Computed values

An O atom (bonded to 2 In and 1 Zn; to 2 In and 2 Zn without the defect; 3.00 Å from the defect) at interstitial H (charge -1; as H on metal; nearest metals In at 1.7 Å, Ga at 2.9 Å, In at 2.9 Å, Ga at 3.4 Å and Ga at 3.5 Å) in a-InGaZnO4 (low density, 5.53 g/cc) was studied in HSE06 on r²SCAN geometries (remark: such values missed their lab check; a learned potential made the glass; usually not the lowest form at this charge; includes a lasting rearrangement of the glass), where its ¹⁷O quadrupolar coupling constant C_Q equals 5.25 MHz.